Q: What does r²SCAN give for an In atom (bonded to 5 O; 3.26 Å from the defect) at interstitial H (charge -1; as H on metal; nearest metals In at 1.8 Å, In at 2.0 Å, In at 3.3 Å, Zn at 3.4 Å and Ga at 3.4 Å) in a-InGaZnO<sub>4</sub> at a low density of 5.53 g/cm³ (remark: such values missed their lab check, which had only other elements; a learned potential made the glass; usually not the lowest form at this charge)?
A: The ¹¹⁵In quadrupolar coupling constant C_Q is 252 MHz and the quadrupolar asymmetry parameter η<sub>Q</sub> is 0.50.

Q: What does HSE06 ΔSCF on r²SCAN+rVV10 geometries give for a C atom (in a molecule with no bond to the surface; bonded to 2 H and 2 C) of intact adsorbed Si(nPr)Cl3 on amorphous SiO2 with 4.1 OH per nm² (coverage 0.69 per nm²) (remark: its lab check passed, but had no case like this; one small patch, and a learned potential made the glass; the surface is metastable, as it has a lower form)?
A: The C 1s BE (vs. E<sub>vac</sub> of the adsorbate-free surface, one-point calibration to experiment) is 290.20 eV.